DFT results

Within HSE06 on r²SCAN geometries, a Zn atom (neighbours O at 1.87, 1.96 and 1.98 Å; H at 1.77 Å; nearest metal Zn at 2.91 Å; 1.72 Å from the defect) at an O vacancy holding one H (charge +1; as H on metal; the missing O was bonded to 1 Ga and 3 Zn; nearest metals Zn at 1.7 Å, Zn at 1.9 Å, Zn at 2.2 Å, Ga at 2.9 Å and Zn at 2.9 Å) in amorphous indium gallium zinc oxide with an atomic ratio of In:Ga:Zn = 1:3:6 (remark: such values missed their lab check; a learned potential made the glass) is found to have a ⁶⁷Zn C_Q of -19.0 MHz and an EFG tensor asymmetry of 0.26.
A Zn atom (bonded to 4 O; 3.98 Å from the defect) at an O vacancy (charge 0; the missing O was bonded to 2 Ga and 1 Zn; nearest metals Ga at 1.4 Å, Ga at 1.6 Å, Zn at 1.7 Å, Ga at 3.1 Å and Ga at 3.5 Å) in amorphous indium gallium zinc oxide with an atomic ratio of In:Ga:Zn = 1:1:4 was studied in LAK on r²SCAN geometries (remark: such values missed their lab check; a learned potential made the glass), where its ⁶⁷Zn C_Q equals 15.2 MHz.
A Zn atom (bonded to 4 O; 4.00 Å from the defect) at an O vacancy (charge 0; the missing O was bonded to 1 In, 1 Ga and 2 Zn; nearest metals In at 1.7 Å, Zn at 1.9 Å, Zn at 2.1 Å, Ga at 2.6 Å and In at 3.3 Å) in amorphous InGaZnO4 was studied in HSE06 on r²SCAN geometries (remark: such values missed their lab check; a learned potential made the glass), where its ⁶⁷Zn C_Q equals 16.2 MHz.
A Zn atom (bonded to 4 O; 2.55 Å from the defect) at interstitial H (charge +1; as a hydroxyl; nearest metals Zn at 2.2 Å, Zn at 2.4 Å, Ga at 2.4 Å, Zn at 2.5 Å and Zn at 2.5 Å) in amorphous indium gallium zinc oxide with an atomic ratio of In:Ga:Zn = 1:3:2 was studied in HSE06 on r²SCAN geometries (remark: such values missed their lab check; a learned potential made the glass), where its ⁶⁷Zn C_Q equals 34.4 MHz.